DFT results

- cobalt disilicide [Fm-3m], freestanding 1.24 nm (100) film, 9 atomic layers, both faces Si-terminated, with 7.1 O atoms/nm² adsorbed in an ordered layer on the top face: r2SCAN (remark: this method missed its lab check on elements' work functions; magnetic here, unlike the bulk, perhaps spuriously) work function (mean of the top and bottom faces) 4.88 eV
- polar orthorhombic (Pca21) Hf0.5Zr0.5O2 with Y on 12.5% of the cation sites and compensating vacancies on 3.12% of the O sites, clamped to the polar phase's (001) plane at 0% biaxial strain, in its own lowest orientation, one quasi-random Hf14Zr14Y4O62 cell: LDA (remark: not checked against measurements) shortest edge of the pseudocubic cell 5.036 Å, middle edge of the pseudocubic cell 5.078 Å, longest edge of the pseudocubic cell 5.195 Å
- surface step WOF4* + H* → WOF3* + HF* on the Si-terminated (112) surface of tetragonal WSi2 with 7.2 pre-adsorbed H per nm², 1.24 nm² cell: RPBE//rev-vdW-DF2 (remark: the layer rearranges into a higher form than its reference, and a lower one may exist) activation barrier from the separately adsorbed reactants 1.62 eV
- gallium nitride, complex formed by a Ga vacancy defect and Cd substituting for Ga, net spin 2 μB at charge -2 and 1 μB at charge -3: HSE06 (remark: the pair isn't bound at some charges; such values missed their lab check) relaxation energy (charge -2, from the geometry of charge -3) 0.53 eV, Huang Rhys factor (charge -2, from the geometry of charge -3) 13, effective phonon energy (charge -2, along the -2/-3 configuration coordinate) 35 meV, relaxation energy (charge -3, from the geometry of charge -2) 0.63 eV, Huang Rhys factor (charge -3, from the geometry of charge -2) 14, effective phonon energy (charge -3, along the -2/-3 configuration coordinate) 39 meV
- O-deficient, C-doped tetragonal ZrO2 (P42/nmc) with 3.12% C on anion sites and 3.12% compensating vacancies on O sites, stress-free, Zr32C2O60 cell: r2SCAN+rVV10 (remark: not checked against measurements) Hill bulk modulus 197 GPa, Hill shear modulus 72 GPa
- amorphous Ga-Zn oxide (Ga:Zn = 1:5), Zn atom (bonded to 4 O; 2.43 Å from the defect) at interstitial H (charge -1; as a hydroxyl; nearest metals Zn at 2.4 Å, Zn at 2.6 Å, Zn at 2.7 Å, Zn at 2.7 Å and Zn at 2.7 Å): LAK on r2SCAN geometries (remark: such values missed their lab check; a learned potential made the glass; metals trap two of the electrons, and in HSE06 such forms are almost never as stable as charge +1; includes a lasting rearrangement of the glass) quadrupole coupling C_Q of ⁶⁷Zn -19.0 MHz
- hydroxyl-terminated wurtzite ZnO(0001) with bridging OH at a surface density of 5.6 nm⁻², C atom (in C6H16NSi; bonded to H, N and 2 C; one of 2 alike) of reacted SiH3(NiPr2) (split into C6H16NSi (on O) and H (on Zn)), coverage 0.92 per nm²: PBEsol ΔSCF on r2SCAN+rVV10 geometries (remark: its lab check passed, but had no case like this; the slab has an unscreened polarization field; the slab's own field lowers the top's lines by roughly 0.2 eV against the substrate's; other products may be lower) core-level C 1s binding energy (from the vacuum level of the adsorbate-free surface, calibrated to one measured line) 289.49 eV
- cristobalite-like GeSe2 [I-42d], interstitial Ta: HSE06 (remark: a lower state may be missing; spin-orbit coupling matters here, and is left out; less sure for a partly filled d or f shell; a charge may not be stable; the host's gap may be too narrow; this method missed its lab check) transition level above valence band (-2/-3) 2.25 eV, transition level below conduction band (-2/-3) 0.20 eV